First-principles data

Os (10$\bar{1}$0)–ML phosphorene interface
functional: r²SCAN+rVV10 with HSE06 band edges
remark: the sheet didn't stay whole; this method failed a lab check: a barrier's change between two contacts, against spectra
electron barrier: 0.803 eV
hole barrier: 0.715 eV

WSTe/Mo$_{0.25}$W$_{0.75}$S$_2$ bilayer
functional: HSE06 with r²SCAN's spin-orbit shift
calculated lower sheet's gap: 2.05 eV
calculated upper sheet's gap: 1.65 eV

LaNbO$_4$ (22$\bar{1}$) [C2/c]/AlP (111)A [F$\bar{4}$3m] stack, lattice match 2
functional: r²SCAN+rVV10
work of separation: 1.60 J/m²
shortest distance across: 1.78 Å
interface dipole: -0.507 eV

BaHCl (001) [P4/nmm]/Li$_2$AgSb (100) [F$\bar{4}$3m] stack
functional: r²SCAN+rVV10
work of separation: 0.367 J/m²
shortest distance across: 2.35 Å
interface dipole: -0.631 eV

P21/c Ca3WO6(001) on P-3m1 MgBe2N2(10-11)
functional: r²SCAN+rVV10
work of separation: 1.15 J/m²
shortest distance across: 1.62 Å
interface dipole: 0.181 eV

CuI (110) [F$\bar{4}$3m]/LaAlO$_3$ (11$\bar{2}$0) [R$\bar{3}$c] stack
functional: r²SCAN+rVV10
work of separation: 0.593 J/m²
shortest distance across: 1.85 Å
interface dipole: 0.592 eV

GaAs/In0.375Ga0.625As0.4375P0.5625 on GaAs(001)
functional: HSE06 + spin-orbit coupling
electron barrier from the first layer into the second: -0.00828 eV
hole barrier from the first layer into the second: 0.180 eV
calculated first layer's gap: 1.30 eV
calculated second layer's gap: 1.48 eV

MgCl$_2$/PtTe$_2$ bilayer
functional: HSE06 with r²SCAN's spin-orbit shift
calculated lower sheet's gap: 0.646 eV
calculated upper sheet's gap: 7.44 eV

P63/mmc Mg(10-10) on P63mc GaN(10-10)
functional: r²SCAN+rVV10
remark: this method failed a lab check: work of separation
work of separation: 2.20 J/m²

Re (0001) [P6$_3$/mmc]/NdSF (001) [P4/nmm] stack
functional: r²SCAN+rVV10
remark: this method failed a lab check: work of separation
work of separation: 1.82 J/m²

Ba$_2$TiSi$_2$O$_8$ (100) [P4bm]/SiO$_2$ (101) [I$\bar{4}$2d] stack
functional: r²SCAN+rVV10
shortest distance across: 1.58 Å

Fm-3m Rh(110) on R-3c LaAlO3(10-14)
functional: r²SCAN+rVV10
shortest distance across: 2.06 Å
interface dipole: 0.396 eV